1. Lu2ZnO4 (space group C2/m, No. 12), mobile electrons: r²SCAN+SOC thermopower S with 1e+18 carriers/cm³ at 900 K -552 uV/K, thermopower S with 1e+19 carriers/cm³ at 900 K -355 uV/K, thermopower S with 1e+20 carriers/cm³ at 900 K -170 uV/K
2. SrCa5O6 (space group C2/m, No. 12), holes: HSE06+SOC thermopower S with 1e+18 carriers/cm³ at 900 K 816 uV/K, thermopower S with 1e+19 carriers/cm³ at 900 K 617 uV/K, thermopower S with 1e+20 carriers/cm³ at 900 K 420 uV/K, thermopower S with 1e+21 carriers/cm³ at 900 K 230 uV/K
3. ZnB4O7 (space group Cmcm, No. 63), holes: HSE06+SOC thermopower S with 1e+18 carriers/cm³ at 900 K 744 uV/K, thermopower S with 1e+19 carriers/cm³ at 900 K 546 uV/K, thermopower S with 1e+20 carriers/cm³ at 900 K 349 uV/K, thermopower S with 1e+21 carriers/cm³ at 900 K 164 uV/K
4. Ca(HSeO3)2·H2O (space group P-1, No. 2), mobile electrons: r²SCAN+SOC thermopower S with 1e+18 carriers/cm³ at 900 K -709 uV/K, thermopower S with 1e+19 carriers/cm³ at 900 K -510 uV/K, thermopower S with 1e+20 carriers/cm³ at 900 K -312 uV/K, thermopower S with 1e+21 carriers/cm³ at 900 K -117 uV/K
5. BaCu2SiTe4 (space group I222, No. 23), mobile electrons: r²SCAN+SOC (remark: The undoped crystal's own electrons and holes change the coefficient by 10 μV/K or more up to 10¹⁸ per cm³ at 300 K, up to 10¹⁹ at 600 K and up to 10¹⁹ at 900 K, and the second set's often at heavier doping and lower temperature too. Those values hang on the gap, and on giving electrons and holes the same relaxation time. r2SCAN usually makes a gap too narrow. HSE06 gives these bands a gap of 0.59 eV) thermopower S with 1e+18 carriers/cm³ at 900 K -40 uV/K, thermopower S with 1e+19 carriers/cm³ at 900 K -80 uV/K, thermopower S with 1e+20 carriers/cm³ at 900 K -121 uV/K
6. Y2SiO4Se (space group Pbcm, No. 57), holes: r²SCAN+SOC thermopower S with 1e+18 carriers/cm³ at 900 K 746 uV/K, thermopower S with 1e+19 carriers/cm³ at 900 K 547 uV/K, thermopower S with 1e+20 carriers/cm³ at 900 K 348 uV/K, thermopower S with 1e+21 carriers/cm³ at 900 K 143 uV/K
7. HfS2 (space group R-3m, No. 166), mobile electrons: HSE06+SOC thermopower S with 1e+18 carriers/cm³ at 900 K -714 uV/K, thermopower S with 1e+19 carriers/cm³ at 900 K -516 uV/K, thermopower S with 1e+20 carriers/cm³ at 900 K -320 uV/K, thermopower S with 1e+21 carriers/cm³ at 900 K -143 uV/K
8. rock salt PrN (space group Fm-3m, No. 225), mobile electrons: r²SCAN+SOC (remark: The undoped crystal's own electrons and holes change the coefficient by 10 μV/K or more up to 10¹⁹ per cm³ at 300 K, up to 10¹⁹ at 600 K and up to 10²⁰ at 900 K, and the second set's often at heavier doping and lower temperature too. Those values hang on the gap, and on giving electrons and holes the same relaxation time. r2SCAN usually makes a gap too narrow. In the DFT code and without spin-orbit coupling, HSE06 gives these bands a gap of 0.54 eV) thermopower S with 1e+18 carriers/cm³ at 900 K -27 uV/K, thermopower S with 1e+19 carriers/cm³ at 900 K -40 uV/K, thermopower S with 1e+20 carriers/cm³ at 900 K -105 uV/K
9. ZrBr (space group R-3m, No. 166), holes: HSE06+SOC thermopower S with 1e+18 carriers/cm³ at 900 K -1 uV/K, thermopower S with 1e+19 carriers/cm³ at 900 K 3 uV/K, thermopower S with 1e+20 carriers/cm³ at 900 K 35 uV/K, thermopower S with 1e+21 carriers/cm³ at 900 K 44 uV/K
10. In2S3 (space group I41/amd), electrons: r²SCAN+SOC thermopower S with 1e+18 carriers/cm³ at 900 K -431 uV/K, thermopower S with 1e+19 carriers/cm³ at 900 K -240 uV/K, thermopower S with 1e+20 carriers/cm³ at 900 K -92 uV/K
11. LiInSiO4 olivine, holes: HSE06+SOC thermopower S with 1e+18 carriers/cm³ at 900 K 844 uV/K, thermopower S with 1e+19 carriers/cm³ at 900 K 646 uV/K, thermopower S with 1e+20 carriers/cm³ at 900 K 448 uV/K, thermopower S with 1e+21 carriers/cm³ at 900 K 250 uV/K
12. alpha-As2Te3 (space group C2/m), electrons: r²SCAN+SOC (remark: The undoped crystal's own electrons and holes change the coefficient by 10 μV/K or more up to 10¹⁸ per cm³ at 600 K and up to 10¹⁹ at 900 K, and the second set's often at heavier doping and lower temperature too. Those values hang on the gap, and on giving electrons and holes the same relaxation time. r2SCAN usually makes a gap too narrow. HSE06 gives these bands a gap of 0.58 eV) thermopower S with 1e+18 carriers/cm³ at 900 K -142 uV/K, thermopower S with 1e+19 carriers/cm³ at 900 K -242 uV/K, thermopower S with 1e+20 carriers/cm³ at 900 K -232 uV/K, thermopower S with 1e+21 carriers/cm³ at 900 K -102 uV/K
13. AgZnF3 (space group R-3c), electrons: HSE06+SOC thermopower S with 1e+18 carriers/cm³ at 900 K -531 uV/K, thermopower S with 1e+19 carriers/cm³ at 900 K -335 uV/K, thermopower S with 1e+20 carriers/cm³ at 900 K -153 uV/K
14. Y3Ag3TiS8 (space group R-3m), holes: r²SCAN+SOC (remark: The undoped crystal's own electrons and holes change the coefficient by 10 μV/K or more up to 10¹⁹ per cm³ at 900 K, and the second set's often at heavier doping and lower temperature too. Those values hang on the gap, and on giving electrons and holes the same relaxation time. r2SCAN usually makes a gap too narrow. HSE06 gives these bands a gap of 1.70 eV) thermopower S with 1e+18 carriers/cm³ at 900 K 466 uV/K, thermopower S with 1e+19 carriers/cm³ at 900 K 504 uV/K, thermopower S with 1e+20 carriers/cm³ at 900 K 335 uV/K, thermopower S with 1e+21 carriers/cm³ at 900 K 150 uV/K
15. NH4Ge3O4(BO4) (space group P-1, No. 2), holes: HSE06+SOC (remark: The holes are so heavy that they may hop rather than move in bands, which the calculation assumes) thermopower S with 1e+18 carriers/cm³ at 900 K 793 uV/K, thermopower S with 1e+19 carriers/cm³ at 900 K 595 uV/K, thermopower S with 1e+20 carriers/cm³ at 900 K 396 uV/K, thermopower S with 1e+21 carriers/cm³ at 900 K 194 uV/K
16. Ba2SnS4 (space group P21/c, No. 14), mobile electrons: r²SCAN+SOC thermopower S with 1e+18 carriers/cm³ at 900 K -581 uV/K, thermopower S with 1e+19 carriers/cm³ at 900 K -385 uV/K, thermopower S with 1e+20 carriers/cm³ at 900 K -202 uV/K, thermopower S with 1e+21 carriers/cm³ at 900 K -70 uV/K